DFT results

Compound, Case, Method, Remark, Energy referenced to the polar Pca21 film [meV per formula unit]
"magnesium-doped Hf0.5Zr0.5O2, monoclinic P21/c polymorph, 3.12% cation-site substitution, 1.56% of O sites vacant as compensation", "clamped to the polar phase's (001) plane at 0% biaxial strain, in its own lowest orientation, one quasi-random Zr16Hf15MgO63 cell", r2SCAN+rVV10, not checked against measurements, -32.4
"Y:Hf0.5Zr0.5O2 in the antipolar Pbca phase, 6.25 cation% Y, with compensating V_O on 1.56% of O sites", "clamped to the polar phase's (001) plane at +1% biaxial strain, in its own lowest orientation, one quasi-random Hf15Zr15Y2O63 cell", DFT (LDA), not checked against measurements, -16.2
"titanium-doped HfO2, monoclinic P21/c polymorph, 6.25% cation-site doping", "clamped to the polar phase's (111) plane at -1% biaxial strain, in its own lowest orientation, one quasi-random Hf30Ti2O64 cell", DFT (r2SCAN), not checked against measurements; the monoclinic phase is strongly distorted, -5.7
"Ga:Hf0.5Zr0.5O2 in the antipolar Pbca phase, 6.25 cation% Ga, with compensating V_O on 1.56% of O sites", "clamped to the polar phase's (001) plane at -2% biaxial strain, in its own lowest orientation, one quasi-random Hf15Zr15Ga2O63 cell", DFT (LDA), not checked against measurements, -33.4
Pca2₁ ZrO2, "clamped to the polar phase's (001) plane at -1% biaxial strain, in its own lowest orientation", r2SCAN+rVV10, not checked against measurements, 0.0
Ce-doped tetragonal HfO2 (P42/nmc) with 6.25% of the cation sites substituted, "clamped to the polar phase's (111) plane at -3% biaxial strain, in its own lowest orientation, one quasi-random Hf30Ce2O64 cell", r2SCAN+rVV10, "this method missed its lab check; the tetragonal cell is distorted, and is tetragonal only on average", -27.5
"P42/nmc tetragonal HfO2, Mg on 3.12% of cation sites, compensating O vacancies on 1.56% of O sites", "clamped to the polar phase's (001) plane at 0% biaxial strain, in its own lowest orientation, one quasi-random Hf31MgO63 cell", DFT (r2SCAN), "the same calculation in r2SCAN+rVV10 missed its lab check; the tetragonal cell is distorted, and is tetragonal only on average", 60.6
"Ba:ZrO2 in the antipolar Pbca phase, 3.12 cation% Ba, with compensating V_O on 1.56% of O sites", "clamped to the polar phase's (001) plane at -1% biaxial strain, in its own lowest orientation, one quasi-random Zr31BaO63 cell", r2SCAN+rVV10, not checked against measurements, -19.2
"Gd:Hf0.5Zr0.5O2 in the antipolar Pbca phase, 6.25 cation% Gd, with compensating V_O on 1.56% of O sites", "clamped to the polar phase's (111) plane at 0% biaxial strain, in its own lowest orientation, one quasi-random Hf15Zr15Gd2O63 cell", r2SCAN+rVV10, not checked against measurements, -12.4
polar Pca2₁ Hf0.5Zr0.5O2 containing Sc on 6.25% of cation sites together with compensating O-site vacancies on 1.56% of O sites, "clamped to the polar phase's (001) plane at +1% biaxial strain, in its own lowest orientation, one quasi-random Hf15Zr15Sc2O63 cell", DFT (LDA), not checked against measurements, -5.1
non-polar Pbcn phase of HfO2, "clamped to the polar phase's (001) plane at +1% biaxial strain, in its own lowest orientation", DFT (r2SCAN), not checked against measurements, 60.9
polar orthorhombic (Pca21) ZrO2 with Ce on 6.25% of the cation sites, "clamped to the polar phase's (111) plane at 0% biaxial strain, in its own lowest orientation, one quasi-random Zr30Ce2O64 cell", DFT (LDA), not checked against measurements, 0.0
Ge-doped tetragonal ZrO2 (P42/nmc) with 6.25% of the cation sites substituted, "clamped to the polar phase's (111) plane at 0% biaxial strain, in its own lowest orientation, one quasi-random Zr30Ge2O64 cell", DFT (LDA), the same calculation in r2SCAN+rVV10 missed its lab check, -28.4
"Hf0.5Zr0.5O2 + 6.25 at.% Ge (cation basis), orthorhombic Pbca, antipolar", "clamped to the polar phase's (111) plane at +2% biaxial strain, in its own lowest orientation, one quasi-random Hf15Zr15Ge2O64 cell", DFT (LDA), not checked against measurements, 26.8
polar Pca2₁ ZrO2 containing Sc on 6.25% of cation sites together with compensating O-site vacancies on 1.56% of O sites, "clamped to the polar phase's (001) plane at +2% biaxial strain, in its own lowest orientation, one quasi-random Zr30Sc2O63 cell", DFT (LDA), not checked against measurements, -12.3
monoclinic (P21/c) ZrO2 with Y on 6.25% of the cation sites and Ta on 6.25% of the cation sites, "clamped to the polar phase's (001) plane at -2% biaxial strain, in its own lowest orientation, one quasi-random Zr28Y2Ta2O64 cell", DFT (LDA), not checked against measurements, -22.3